Simulation summary

MnMg4Se5 (Cm); r²SCAN+rVV10; elastic stiffness C44 21.7 GPa; elastic stiffness C55 17.6 GPa; elastic stiffness C66 12.0 GPa; elastic stiffness C15 2.6 GPa; elastic stiffness C25 5.8 GPa; elastic stiffness C35 -8.5 GPa